Within anisotropic Eliashberg theory in PBEsol, dibarium nitride [R-3m] is found to have a T<sub>c</sub> (aniso. Eliashberg) of 1.9 K.

intermetallic AcNiSn<sub>2</sub> [Cmcm] was studied in anisotropic Eliashberg theory in PBEsol, where its T<sub>c</sub> (aniso. Eliashberg) equals 0.0 K.

Within anisotropic Eliashberg theory in PBEsol, intermetallic CaHgPb [P6<sub>3</sub>mc] is found to have a T<sub>c</sub> (aniso. Eliashberg) of 0.0 K.

ZrSc<sub>2</sub>P<sub>2</sub>H<sub>2</sub> [R-3m] was studied in anisotropic Eliashberg theory in PBEsol, where its T<sub>c</sub> (aniso. Eliashberg) equals 0.0 K.